Si-N bond-breaking reaction in wet etching of silicon nitride by aqueous F⁻ (cluster model Si(NH₂)₃-NH₂), 4 further explicit waters, etchant at 1 mol/L, associative path by PBE0-D3(BJ)/SMD//B3LYP-D4 (remark: this method missed its lab check) → free energy of the pre-reaction complex with respect to the isolated reactants at 25 °C 15.2 kJ mol⁻¹, ΔG_TS1 relative to the sum of the isolated reactants (Si–F bond making, T = 25 °C) 55.2 kJ mol⁻¹, ΔG of the first intermediate (adduct) vs. separated reactants at 25 °C 37.8 kJ mol⁻¹, ΔG‡(TS2, H transfer) measured from the separated reactants at 25 °C 36.9 kJ mol⁻¹, second-intermediate free energy referenced to the free reactants (adduct, 25 °C) 23.9 kJ mol⁻¹, Gibbs free energy change for forming the third intermediate (adduct) from the isolated reactants at 25 °C 24.6 kJ mol⁻¹